First-principles data

PBEsol predicts that Si: silicon with 3 O and 1 Si added, structure 676b2c has an energy referenced to the starting point of 0.64 eV.